DFT results

- AuPd in P6_3/mmc: vdW-DF density of states within about 0.2 eV of the Fermi level 1.015 states/eV per atom
- ordered Ga0.75Al0.25P in Amm2, under biaxial strain of -1% in the (001) plane: PW91 hole mass (harmonic mean over directions) 0.228 m_e, energy relative to the unstrained cell 1.707 meV/atom, mean in-plane stress, positive in tension -1.324 GPa
- BiIn3O6 in R3, under biaxial strain of +2% in the (11-20) plane: MACE-MPA-0 (machine-learned potential) energy relative to the unstrained cell 6.014 meV/atom, mean in-plane stress, positive in tension 3.347 GPa
- BaPbTi2O6 in P4/mmm: PBEsol density 7.249 g/cm³, mean distance to the nearest neighbour 2.129 Å, lattice constant a 3.948 Å, lattice constant c 7.883 Å, mean distance from the Pb site to its 12 nearest neighbours 2.778 Å
- CuAu-I ordered InGaAs2 in P-4m2, +0.75% biaxial strain in the (001) plane: PBE volume 26.8 Å³ per atom
- Ag2CuAl in P3m1, +0.8% [11-20] uniaxial strain: PBEsol volume 15.1 Å³ per atom
- ZrIn3N4 in Pm-3m: LDA lowest optical phonon at the zone centre (negative if imaginary) 119.1 cm⁻¹
- ordered Ge0.8Sn0.2 in I-4m2: PET-OMat-S (machine-learned potential) elastic constant C44 43.23 GPa, Poisson's ratio (Hill average) 0.228, Vickers hardness (empirical estimate) 5.071 GPa, longitudinal speed of sound in a polycrystal 4.300 km/s, transverse speed of sound in a polycrystal 2.553 km/s, elastic Debye temperature 282.7 K